Simulation summary

Task: estimate the DFT-r2SCAN result for the (010) surface of orthorhombic rubidium palladium oxide Rb2PdO2 [#36] (5.6 Å film).
Answer: computed minimum vertical band gap 0.991 eV

Q: What does SOGGA11 give for a neutral Ge-on-Ga antisite (site 3 of 3) in Sr2ZnGa4Ge3 [P-4m2] (30-atom cell)?
A: The N(E) within ~0.4 eV of E_F is 0.280 states/eV per atom.

Task: estimate the DFT-r2SCAN result for zinc on the silver site (ZnAg) in cubic intermetallic YAg2Al [#225] (1 in 32) (remark: doubtful).
Answer: ΔE_sub -0.31 eV

Q: What does HISS give for the (100) surface of tetragonal zirconium gallium selenide ZrGaSe [#129] (9.1 Å film)?
A: The computed E_g is 0.00 eV.